Cu7Ag3 (P4/mmm, tetragonal), (110) surface plane, thickness t = 8.0 Å
functional: DFT-HSE06
calculated E_gap: 0.00 eV

Ru2BaO6 (Pbam, orthorhombic)
functional: SCAN+rVV10
calculated E_gap: 0.00 eV